[LAK on r2SCAN geometries] non-crystalline InGaZnO4, O atom (bonded to 2 In and 2 Ga; 2.54 Å from the defect) at an O vacancy (charge +2; the missing O was bonded to 1 In, 1 Ga and 1 Zn; nearest metals Ga at 2.3 Å, In at 2.5 Å, Zn at 2.7 Å, Ga at 2.7 Å and Ga at 3.2 Å) (remark: such values missed their lab check; a learned potential made the glass): ¹⁷O quadrupolar coupling constant C_Q = 4.12 MHz